Calculated properties

According to DFT-HSE06, LuAgCu3In3Si4S16 (P-4) has a calculated band gap with spin-orbit coupling of 2.81 eV. At the r²SCANh level, Li17Zr9N17 (P3m1) shows a calculated band gap with spin-orbit coupling of 1.62 eV, a density of 4.32 g/cm³ and an energy above competing phases of 42 meV/atom. At the r²SCANh level, PbY8Ta3O21 (C2) shows a calculated band gap with spin-orbit coupling of 1.77 eV and an energy above competing phases of 18 meV/atom. At the DFT-HSE06 level, HgZn15Ga2Al2S16Cl12 (P-4) shows a calculated band gap with spin-orbit coupling of 3.13 eV. At the HSEsol level, Ca5Ag12CdTe12 (P-1) shows a calculated band gap with spin-orbit coupling of 0.65 eV, a density of 6.59 g/cm³ and an energy above competing phases of 16 meV/atom. According to DFT-HSE06, Mg23RuMo8O48 (R3) has a calculated band gap with spin-orbit coupling of 1.58 eV, a density of 4.37 g/cm³ and an energy above competing phases of 75 meV/atom. According to r²SCANh, TlAg6Cu6Al11S24 (C2) has a calculated band gap with spin-orbit coupling of 1.67 eV, a density of 3.98 g/cm³ and an energy above competing phases of 40 meV/atom. At the r²SCANh level, Li7Au2Ta15O44 (P1) shows a calculated band gap with spin-orbit coupling of 1.97 eV, a density of 7.89 g/cm³ and an energy above competing phases of 61 meV/atom. At the DFT-HSE06 level, Mg8Mo16O55Te (P1) shows a calculated band gap with spin-orbit coupling of 2.58 eV, a density of 3.47 g/cm³ and an energy above competing phases of 26 meV/atom. According to HSE06 (with r²SCAN's spin-orbit coupling added), LaTa3W2MoS12 (P21/m) (gap: HSE06, wavelength: 343, thickness: 500) has a calculated band gap with spin-orbit coupling of 1.31 eV and a calculated excess of the least direct gap over the band gap with spin-orbit coupling of 0.01 eV. According to DFT-HSE06, Na2Si25C24H15I (P1) has a calculated band gap with spin-orbit coupling of 2.60 eV. According to DFT-HSE06, Rb3Zn4InF12 (Im-3m) has a calculated band gap with spin-orbit coupling of 4.75 eV. At the DFT-HSE06 level, (NH4)2InCl5·H2O (Pnma) shows a calculated band gap with spin-orbit coupling of 4.84 eV. At the DFT-HSE06 level, Li20Sr10GeSi8O36(O2)2 (P1) shows a calculated band gap with spin-orbit coupling of 5.29 eV, a density of 3.60 g/cm³ and an energy above competing phases of 64 meV/atom. At the DFT-HSE06 level, Li25Zr12CN23 (Cm) shows a calculated band gap with spin-orbit coupling of 2.43 eV. At the DFT-HSE06 level, Hf23Ti8MoO64 (Cm) shows a calculated band gap with spin-orbit coupling of 2.93 eV. According to r²SCANh, Pb7PtTi16O40 (Amm2) has a calculated band gap with spin-orbit coupling of 2.84 eV and a density of 5.68 g/cm³. At the r²SCANh level, Mg16IrAs7N24 (Pm) shows a calculated band gap with spin-orbit coupling of 1.90 eV, a density of 4.16 g/cm³ and an energy above competing phases of 53 meV/atom. At the DFT-HSE06 level, Mg6RhSn10SbO30 (Cm) shows a calculated band gap with spin-orbit coupling of 2.38 eV, a density of 5.51 g/cm³ and an energy above competing phases of 63 meV/atom. At the DFT-HSE06 level, BiSc3(BO3)4 (R-3) shows a calculated band gap with spin-orbit coupling of 4.43 eV. At the r²SCANh level, Zn16ReP7N24 (P1) shows a calculated band gap with spin-orbit coupling of 1.61 eV, a density of 5.80 g/cm³ and an energy above competing phases of 72 meV/atom. According to DFT-HSE06, Cu9Mg4Cd2Sb3O18 (C2/m) has a calculated band gap with spin-orbit coupling of 2.03 eV. According to HSEsol, Cs20BiAs3S16F8 (Amm2) has a calculated band gap with spin-orbit coupling of 2.41 eV, a density of 3.63 g/cm³ and an energy above competing phases of 68 meV/atom. According to DFT-HSE06, HfGeO4 (I41/amd) has a calculated band gap with spin-orbit coupling of 6.29 eV and an energy above competing phases of 10 meV/atom. According to DFT-HSE06, Ba16TiOsW6O40 (Cm) has a calculated band gap with spin-orbit coupling of 1.72 eV, a density of 7.02 g/cm³ and an energy above competing phases of 15 meV/atom. According to DFT-HSE06, Ag12Ti5SnS18 (P3) has a calculated band gap with spin-orbit coupling of 1.55 eV. At the HSEsol level, Mg14Cd7Zn14GeSe34 (Cm) shows a calculated band gap with spin-orbit coupling of 1.38 eV, a density of 4.61 g/cm³ and an energy above competing phases of 56 meV/atom. At the DFT-HSE06 level, Sr4HfTi2O10 (Cmcm) shows a calculated band gap with spin-orbit coupling of 3.56 eV, a density of 5.82 g/cm³ and an energy above competing phases of 22 meV/atom. At the r²SCANh level, LiTlZn14S16 (P3m1) shows a calculated band gap with spin-orbit coupling of 1.97 eV, a density of 4.25 g/cm³ and an energy above competing phases of 20 meV/atom. At the DFT-HSE06 level, Ba6Ca2ZnSe3O18 (P-3m1) shows a calculated band gap with spin-orbit coupling of 2.57 eV, a density of 6.20 g/cm³ and an energy above competing phases of 47 meV/atom. At the DFT-HSE06 level, Na10YSb9Te20 (C2/c) shows a calculated band gap with spin-orbit coupling of 1.27 eV. At the r²SCANh level, Sc31GaSe32S16 (C2/m) shows a calculated band gap with spin-orbit coupling of 1.48 eV, a density of 4.05 g/cm³ and an energy above competing phases of 19 meV/atom.